Simulation summary

Q: What does RPBE//r2SCAN+rVV10 give for the reaction HfCl3* + F* + HCl(g) → HfCl4* + HF(g) at a top Hf atom (originally bonded to 6 F) on HfOF2 in amorphous form (cell area 1.39 nm²) (remark: not checked against measurements; a state may be metastable; one site of one small amorphous model)?
A: The ligand-uptake reaction energy is 0.64 eV.

Task: estimate the r2SCAN+rVV10 result for imidazole adsorbed on bare Cu(111) (coverage 1.14 × 10¹⁴ cm⁻², molecular state).
Answer: net QTAIM charge of the adsorbate 0.07 e and work function shift upon adsorption -2.14 eV

Task: estimate the transition-state theory on rev-vdW-DF2//r2SCAN+rVV10 result for the reaction Ge (adatom) + Ga (top layer) → Ge (top layer) + Ga (adatom) (an adatom's exchange into the top layer) on clean GaN(10-10) surface (surface supercell of 1.32 nm²) (remark: not checked against measurements).
Answer: log10(k/s⁻¹) at 700 °C 7.1, log10(k/s⁻¹) at 900 °C 8.1 and log10(k/s⁻¹) at 1100 °C 8.7

Q: What does r2SCAN on r2SCAN+rVV10 geometries give for a free-standing (100) slab of tetragonal (P42/nmc) ZrO2 with 8 cation layers (Miller indices based on a 3.6 × 3.6 × 5.2 Å unit cell, each surface carrying 3 extra O in peroxide form per 37 Å² cell) (remark: not checked against measurements; it may have no barrier to the lower form; rough, as the bare film leaves this phase; only metastable)?
A: The ΔE_rxn for bare film + O2 → surface peroxide, per O added (negative if exothermic) is 0.713 eV.

Q: What does GGA-PBEsol give for a 4-atom Ir cluster on TiN(111), with a full layer of O in the places of the next N, and H on one O in three (putative global minimum, unreacted with the surface) (remark: the same calculation in r2SCAN+rVV10 missed its lab check; a larger cell may hold a lower, longer shape; rests on an intact structure that is metastable against reacting with the surface; an idealized termination)?
A: The formation energy per atom relative to the bulk metal is 3.53 eV, the Eb = (E_slab + n E_atom − E_cluster/slab)/n is 4.84 eV and the E_2 + E_2 − EN (adsorbed clusters, N the total number of atoms) is 4.53 eV.

Task: estimate the DD-r2SCAN result for a C interstitial in baddeleyite-type HfO2 (total magnetization (μB): 0 for q = +2, 1 for q = +1) (remark: the host also self-traps holes; such values missed their lab check).
Answer: full width at half maximum of the emission band at 0 K for hole capture at charge +1 0.69 eV

Task: estimate the rev-vdW-DF2//r2SCAN+rVV10 result for the reaction H* + H* → H2(g) (recombinative desorption) at facing atoms of two dimer rows (Si-H and Si-H) on (001)-(2×1) surface of Si, clean away from the reaction site (surface supercell of 2.36 nm²) (remark: not checked against measurements; a bare dimer is flat rather than buckled in some state; a state with two lone dangling bonds may have a lower, spin-polarized form; its electronic state is in doubt).
Answer: energy of reaction to the adsorbed products (desorption not included) 1.90 eV

Task: estimate the rev-vdW-DF2 result for the band of the antisymmetric deformation of CH3 bonded to Si (4 modes per cell) at the reacting site after the step O-H* + SiMe3Cl → O-SiMe2Cl* + CH4 on amorphous SiO2 with 4.1 OH per nm² (1.5 nm² cell) (remark: such values missed their lab check in r2SCAN+rVV10; one small patch, and a learned potential made the glass; the product may have lower forms).
Answer: mean harmonic wavenumber weighted by IR intensity 1399 cm⁻¹

Q: What does rev-vdW-DF2 give for the surface reaction CH2C(CH)O* + O* ⟶ CH2C(C)O* + OH* on the Ru(0001) slab (remark: not checked against measurements)?
A: The energy of reaction with all species adsorbed separately is 0.46 eV.

Task: estimate the PBE0-D3(BJ)//ωB97X-D3(BJ) result for O2CH⁻ formation from Ru(O2CH)3 by gas-phase DEA with loss of neutral Ru(O2CH)2 (remark: not checked against measurements).
Answer: 0 K thermochemical threshold energy -0.20 eV

Task: estimate the LAK on r2SCAN geometries result for a Ga atom (neighbours O at 1.81, 1.84, 1.86 and 1.95 Å; H at 1.94 Å; nearest metal Ga at 3.18 Å; 1.94 Å from the defect) at interstitial H (charge 0; as H on metal; nearest metals Ga at 1.8 Å, Ga at 1.9 Å, Ga at 2.4 Å, Ga at 2.9 Å and Ga at 3.0 Å) in amorphous form of Ga2O3 (remark: a learned potential made the glass; the structure isn't a minimum in HSE06; the isotropic part lacks core polarization; this form is never the stable one in HSE06).
Answer: isotropic hyperfine parameter for ⁶⁹Ga -53.3 MHz, ⁶⁹Ga hyperfine tensor principal component with the smallest absolute value -43.5 MHz, gallium-69 principal hyperfine parameter A of intermediate magnitude -56.6 MHz and principal ⁶⁹Ga hyperfine coupling constant of largest magnitude -59.7 MHz

Q: What does PBE0-D3(BJ)/SMD//B3LYP-D4 with no outer waters give for the binding of the H2PO4⁻ anion to [Mn(H2O)6]²⁺ yielding [Mn(H2PO4)(H2O)5]⁺ + H2O in water (ligand, in any protonation state: phosphate) (remark: the same calculation in ωB97M-V/SMD missed its lab check; the method's mean absolute error on like measurements is 8.8 log units)?
A: The base-10 logarithm of the binding constant K at 25 °C is 5.8.

Q: What does r²SCAN give for B migration by the interstitial mechanism in RuSi in Pm-3m (at the highest saddle for diffusion in three dimensions, B next to 3 Si and 2 Ru)?
A: The closest B-Si contact is 1.86 Å, the closest B-Ru contact is 1.94 Å, the distance from B to the nearest ideal Si lattice site is 1.43 Å and the jump length of B is 2.06 Å.

Task: estimate the DD-PBE0 on HSE06 geometries result for the vacancy–F complex (V(Ga)–F(i)) in GaN (charge -1, spin 1/2, about C1 symmetry, nucleus: Ga with 4 N at 1.93 to 1.95 Å, 1.93 Å from the atom with the most spin).
Answer: integrated spin magnetization in the atom's Voronoi volume -0.002 electrons

Q: What does r2SCAN ΔSCF on r2SCAN+rVV10 geometries give for an F atom (bonded to In of the surface; F-surface In 2.15 Å) of reacted ClF3 (split into ClF2O (with O from the slab, on In) and F (on In)) on amorphous InGaZnO4 with 6.9 OH per nm² (coverage 0.86 per nm²) (remark: not checked against measurements; one small patch, and a learned potential made the glass; the surface is metastable, as it has a lower form; other products may be lower)?
A: The core-level shift (CLS) of F 1s with respect to the mean over the distinct F atoms bound to Cl in the free ClF3 molecule is -4.90 eV, the initial-state part of the F 1s shift (relative to F bonded to Cl in gaseous ClF3, the mean over its unlike such atoms) is -3.14 eV and the final-state (screening) part of the F 1s shift (relative to F bonded to Cl in gaseous ClF3, the mean over its unlike such atoms) is -1.76 eV.

Task: estimate the r²SCAN result for B19 IrW (relaxed using the r2SCAN functional, b the shortest axis and c the longest).
Answer: mean Fermi velocity vF 6.88 ×10⁵ m/s